DFT results

- cubic La3Cu3Bi4 (I-43d), selenium-for-bismuth substitution, 1-in-16 replacement: hybrid DFT (HSE06) (remark: doubtful) substitution energy E_sub -0.27 eV
- tetragonal MgSc6SnN8 (P-42m), sulfur-for-nitrogen substitution (next to 1 Mg and 3 Sc), 1-in-16 replacement: DFT (r2SCAN) substitution energy E_sub 0.50 eV
- kesterite AgCuZnSnSe4, bismuth-for-tin substitution, 1-in-4 replacement: rev-vdW-DF2 (remark: doubtful: it includes the strain energy of another functional's geometry) substitution energy E_sub 0.81 eV
- L12 PtNi3, silicon-for-nickel substitution, 1-in-24 replacement: PET-OMat-S (machine-learned potential) substitution energy E_sub -1.38 eV